Simulation summary

a-Al₂O₃ on a-InGaZnO₄, O vacancy with added 2 H (charge +2; 1.7 Å into the amorphous InGaZnO4 from the interface; nearest its centre are H at 1.4 Å, O at 1.6 Å and Zn at 2.1 Å) in a stack / PBEsol on HSE06 geometries (remark: atoms' shifts narrowly missed their lab check; one small model of the interface) / O 1s ΔBE due to the defect (initial state, single atom, r = 1.6 Å from the defect centre) 0.54 eV / Zn 2p ΔBE due to the defect (initial state, single atom, r = 2.1 Å from the defect centre) 1.07 eV / O 1s ΔBE due to the defect (initial state, single atom, r = 2.2 Å from the defect centre) 0.47 eV / initial-state Ga 2p core-level shift (CLS) in binding energy due to the defect for a single atom at 2.4 Å from its centre (lower in value of 2 inequivalent sites there) 0.50 eV / change in Ga 2p binding energy on introducing the defect (initial-state model, single atom, higher in value of 2 kinds of site 2.4 Å from the defect centre) 0.88 eV / Ga 2p ΔBE due to the defect (initial state, single atom, r = 3.0 Å from the defect centre) 0.86 eV